Simulation summary

Task: estimate the r²SCAN+rVV10 result for a regular Si-O bond near the interface of SiO<sub>2</sub> on Si(001) (0.7 Å into the amorphous SiO2 from interface 1, total charge 0, reaction: among the atoms of Si-O + HCl, a step that breaks Cl-H and forms Si-Cl and O-H) (remark: one path at one site in one model; not checked against measurements).
Answer: ΔE<sub>rxn</sub> 1.45 eV

Task: estimate the HISS result for a near-interface As dangling-bond trap with Al, Ga and In back bonds (one of each) for Al<sub>2</sub>O<sub>3</sub> on As-terminated In<sub>0.5</sub>Ga<sub>0.5</sub>As(001) (1.0 Å into the In0.5Ga0.5As from interface 2, the lower As-terminated (001) face of In0.5Ga0.5As against Al2O3, total charge 0, reaction: As• + H2O → As-OH + H) (remark: one path at one site in one model; the dangling bond's spin starts on another atom; the released atom ends up bonded, not free; an end point may not be fully relaxed; the path dips below its start; not checked against measurements).
Answer: ΔE<sub>rxn</sub> 0.87 eV

Q: What does r2SCAN meta-GGA give for a Ge dangling bond back-bonded to three Ge atoms near the Al<sub>2</sub>O<sub>3</sub>/Ge(001) interface (0.7 Å into the Ge from interface 1, the upper (001) face of Ge against Al2O3, total charge 0, reaction: Ge-H + H2O → Ge-OH + H2) (remark: one path at one site in one model; an end point may not be fully relaxed; the path dips below its start; not checked against measurements)?
A: The ΔE<sub>rxn</sub> is 0.16 eV.

Q: What does HISS give for a vacant O site near the interface of orthorhombic-phase HfO<sub>2</sub>(100) on amorphous SiO<sub>2</sub> (5.0 Å into the amorphous SiO2 from interface 1, total charge 0, reaction: Si-Si + a free H atom → Si• + H-Si, or a bridge of H) (remark: one path at one site in one model; an end point may not be fully relaxed; may include a change elsewhere in the stack; the path dips below its end; not checked against measurements)?
A: The ΔE<sub>rxn</sub> is -1.27 eV.

Q: What does HSE06 hybrid DFT give for near-interfacial nitrogen vacancy in the Si<sub>3</sub>N<sub>4</sub>/Si(001) system (0.5 Å into the Si from interface 2, total charge +1, reaction: among the atoms of the N vacancy + H2, a step that breaks Si-Si and H-H and forms Si-H, Si-H and Si-H) (remark: one path at one site in one model; not checked against measurements)?
A: The ΔE<sub>rxn</sub> is -1.07 eV.

Task: estimate the HISS result for a regular Si-O bond near the interface of HfO<sub>2</sub>/SiO<sub>2</sub> on Si(110) (1.0 Å into the amorphous SiO2 from interface 1, the upper (110) face of Si against SiO2, total charge 0, reaction: among the atoms of Si-O + HF, a step that breaks O-H and F-H and forms O-H, Si-F, O-Hf and Si-F) (remark: one path at one site in one model; an end point may not be fully relaxed; not checked against measurements).
Answer: ΔE<sub>rxn</sub> 0.53 eV

Q: What does HISS give for a regular Si-Si bond near the SiO<sub>2</sub>/Si<sub>0.75</sub>Ge<sub>0.25</sub>(001) interface with Si<sub>0.75</sub>Ge<sub>0.25</sub> strained to Si (1.5 Å into the Si0.75Ge0.25 from interface 1, total charge 0, reaction: Si-Si + HF → Si-F + H-Si) (remark: one path at one site in one model; not checked against measurements)?
A: The ΔE<sub>rxn</sub> is -1.79 eV.

Task: estimate the r²SCAN+rVV10 result for an As dangling bond backed by two Ga and one As, near the Al<sub>2</sub>O<sub>3</sub>/As-terminated GaAs(001) interface (1.6 Å into the GaAs from interface 2, the lower As-terminated (001) face of GaAs against Al2O3, total charge 0, reaction: As• + NH3 → As-NH2 + H) (remark: one path at one site in one model; the released atom ends up bonded, not free; an end point may not be fully relaxed; the bonds that change differ from those named; the path dips below its start; the reactants have a lower arrangement; not checked against measurements).
Answer: ΔE<sub>rxn</sub> -0.58 eV

Q: What does r²SCAN+rVV10 give for a regular Hf-O bond near the interface of HfO<sub>2</sub> on Ge(001) (1.8 Å into the amorphous HfO2 from interface 1, the upper (001) face of Ge against HfO2, total charge 0, reaction: Hf-O + H2 → Hf-H + H-O) (remark: one path at one site in one model; an end point may not be fully relaxed; not checked against measurements)?
A: The ΔE<sub>rxn</sub> is 1.02 eV.